rhombohedral magnesium monosulfide (R3m, rhombohedral), electrons as charge carriers
functional: HSE06+SOC
absolute Seebeck coefficient S(T = 900 K) at doping level N = 1e+18 cm⁻³: -469 uV/K
absolute Seebeck coefficient S(T = 900 K) at doping level N = 1e+19 cm⁻³: -275 uV/K
absolute Seebeck coefficient S(T = 900 K) at doping level N = 1e+20 cm⁻³: -107 uV/K

orthorhombic AgMg$_2$F$_5$ (Cmcm, orthorhombic), electrons as charge carriers
functional: r2SCAN+SOC
absolute Seebeck coefficient S(T = 900 K) at doping level N = 1e+18 cm⁻³: -568 uV/K
absolute Seebeck coefficient S(T = 900 K) at doping level N = 1e+19 cm⁻³: -371 uV/K
absolute Seebeck coefficient S(T = 900 K) at doping level N = 1e+20 cm⁻³: -185 uV/K

triclinic CaWON$_2$ (P1, triclinic), electrons as charge carriers
functional: r2SCAN+SOC
remark: The undoped crystal's own electrons and holes change the coefficient by 10 μV/K or more up to 10¹⁸ per cm³ at 900 K, and the second set's often at heavier doping and lower temperature too. Those values hang on the gap, and on giving electrons and holes the same relaxation time. r2SCAN usually makes a gap too narrow. HSE06 gives these bands a gap of 1.62 eV
absolute Seebeck coefficient S(T = 900 K) at doping level N = 1e+18 cm⁻³: -551 uV/K
absolute Seebeck coefficient S(T = 900 K) at doping level N = 1e+19 cm⁻³: -486 uV/K
absolute Seebeck coefficient S(T = 900 K) at doping level N = 1e+20 cm⁻³: -292 uV/K
absolute Seebeck coefficient S(T = 900 K) at doping level N = 1e+21 cm⁻³: -107 uV/K

orthorhombic Ag$_2$MgScF$_7$ (Imm2, orthorhombic), free holes
functional: r2SCAN+SOC
remark: The holes are so heavy that they may hop rather than move in bands, which the calculation assumes
absolute Seebeck coefficient S(T = 900 K) at doping level N = 1e+18 cm⁻³: 832 uV/K
absolute Seebeck coefficient S(T = 900 K) at doping level N = 1e+19 cm⁻³: 633 uV/K
absolute Seebeck coefficient S(T = 900 K) at doping level N = 1e+20 cm⁻³: 435 uV/K
absolute Seebeck coefficient S(T = 900 K) at doping level N = 1e+21 cm⁻³: 233 uV/K